DFT results

Compound & Symmetry & Functional & Remark & Result \\
\hline
CaNb2F12 & C2 & r²SCAN+rVV10 & - & formation energy relative to the convex hull 6 meV per atom; cohesive energy 5.33 eV/atom; theoretical density 3.55 g/cm^3 \\
pyrochlore Mn2Sc2O7 & - & r²SCAN+U & - & conduction-band effective mass 0.99 m_0 \\
Y4Ga6Al7 & Im-3m & r2SCAN meta-GGA & - & intensity reflection coefficient at 450 nm 68 %; intensity reflection coefficient at 550 nm 69 %; intensity reflection coefficient at 633 nm 72 %; intensity reflection coefficient at 650 nm 72 % \\
C10H9NO2Se & P-1 & r²SCAN+rVV10 shifted to the HSE06 gap & - & principal refractive index at 589 nm (32° from b) 1.59; real part of the refractive index at 589 nm with the electric field 22° off the a axis 2.06; refractive index at 589 nm at 55° to the c axis 2.15 \\
LaScPd3 & P2_1/c & r2SCAN meta-GGA & - & N(EF) 0.51 per eV per atom \\
Y3RhTe & P21/m & r²SCAN+rVV10 & - & Y 4d orbital occupancy per atom 2.0; centroid of the occupied Y 4d PDOS (EF = 0) -2.01 eV; Rh 4d orbital occupancy per atom 8.4; centroid of the occupied Rh 4d PDOS (EF = 0) -2.60 eV; Te 5s orbital occupancy per atom 1.7; centroid of the occupied Te 5s PDOS (EF = 0) -12.12 eV \\
CrW2Se2S4 & R3m & r²SCAN+rVV10 shifted to the HSE06 gap & - & n(E ⊥ c) at 589 nm 4.32; n (E ∥ c, λ = 589 nm) 3.37 \\
SrMgRh & I4/mmm & r2SCAN meta-GGA & - & plasma frequency 3.43 eV; RMS Fermi velocity 5.04 ×10⁵ m/s; bulk resistivity × electron mean free path 22.8 ×10⁻¹⁶ Ω m²; smallest intraband plasma frequency 2.73 eV; largest intraband plasma frequency 3.74 eV; product of resistivity and electron mean free path along the most favourable axis 19.2 ×10⁻¹⁶ Ω m² \\
CsVCl14 & C2 & HSE06 hybrid DFT & - & max abs(m) in V atomic spheres 0.79 μ_B; max abs(m) in Cl atomic spheres 0.14 μ_B \\
La4Pt2Ga5 & P2/m & r2SCAN meta-GGA & - & mean atomic volume 24.2 A^3/atom \\
Mn3NiPd4 & Fmmm & r2SCAN meta-GGA & metallic, and in good metals electrons carry most of the heat & Pugh's ratio B/G 2.28; longitudinal wave speed cL 5.01 km s⁻¹; transverse sound velocity 2.63 km s⁻¹; average sound velocity 2.94 km s⁻¹; Debye temperature 361 K; κ_min 0.97 W m⁻¹ K⁻¹ \\
ZrPtSi3 & P2/m & r2SCAN meta-GGA & - & mean imaginary part of the interband dielectric function from 800 to 2500 nm 39 \\